orthorhombic ordered SnS0.125Te0.875 (Pmmm, #47); revPBE (remark: doubtful: it includes the strain energy of another functional's geometry); ΔH_f: -0.24 eV/atom
orthorhombic Mg3 W2 (Fmmm, #69); DFT (PBE); ΔH_f: 0.39 eV/atom
rhombohedral Al1 Ir1 Ni1 Ru1 (R3m, #160); optB88-vdW; ΔH_f: -0.15 eV/atom
rhombohedral Co1 Ni2 Ru1 (R3m, #160); DFT (PBEsol); ΔH_f: 0.22 eV/atom
orthorhombic Ag2 Ge1 K2 Se4 (Fddd, #70); SevenNet-l3i5+D3(BJ) (machine-learned potential); ΔH_f: -0.63 eV/atom
ScGaAl2P4 (P4/mmm); SevenNet-0 (machine-learned potential); ΔH_f: -0.63 eV/atom
tetragonal Fe2 Ni9 Pt1 (P4/mmm, #123); PET-OMat-S (machine-learned potential); ΔH_f: -0.08 eV/atom
Hg5SeTe4 (I-4); DFT-LDA (remark: doubtful: it includes the strain energy of another functional's geometry); ΔH_f: -0.17 eV/atom
tetragonal ordered Cd0.5Zn0.5Se (P-4m2, #115); PET-OMAD-S (machine-learned potential); ΔH_f: -0.61 eV/atom
trigonal Cd2 Se3 Sn1 (P-3m1, #164); DFT (r2SCAN); ΔH_f: -0.58 eV/atom
trigonal Mo1 P3 Ta1 W1 (P3m1, #156); DFT (PBE) (remark: doubtful: it includes the strain energy of another functional's geometry); ΔH_f: -0.66 eV/atom
cubic Au1 Hf1 (Pm-3m, #221); DFT (r2SCAN); ΔH_f: -0.45 eV/atom
rhombohedral Cd1 S1 Se1 Sn1 (R3m, #160); DFT (r2SCAN); ΔH_f: -0.52 eV/atom
PbSi5C3Ge3 (Pm); PET-OMat-S (machine-learned potential); ΔH_f: 0.26 eV/atom
Li6O2ClI (P4/mmm); WC (remark: doubtful: it includes the strain energy of another functional's geometry); ΔH_f: -1.72 eV/atom
orthorhombic Co1 Cu2 Pt1 (Cmmm, #65); DFT-LDA (remark: doubtful: it includes the strain energy of another functional's geometry); ΔH_f: 0.16 eV/atom
Mo2TiN3 (P2/m); DFT (PBEsol); ΔH_f: -1.08 eV/atom
monoclinic As3 I3 Sb4 (Cm, #8); PBE+D3(BJ); ΔH_f: -0.14 eV/atom
orthorhombic As1 Mg3 P1 (Cmme, #67); DFT (PBEsol); ΔH_f: -0.46 eV/atom
orthorhombic Mo2 P4 Ta1 W1 (Pmm2, #25); DFT (r2SCAN); ΔH_f: -0.70 eV/atom
CuAu-I-type GaAs0.5Sb0.5; DFT (PBE); ΔH_f: -0.23 eV/atom
monoclinic C6 Mo2 Ta3 V1 (Pm, #6); SevenNet-0 (machine-learned potential); ΔH_f: -0.39 eV/atom
orthorhombic ordered BaZr0.5Ti0.5O3 (Amm2, #38); DFT (PBE); ΔH_f: -3.19 eV/atom
trigonal S2 W1 (P-3m1, #164); DFT-LDA; ΔH_f: -0.74 eV/atom; vs experiment: S2 W1 (P63/mmc): formation enthalpy = -62 kcal/mol (298 K)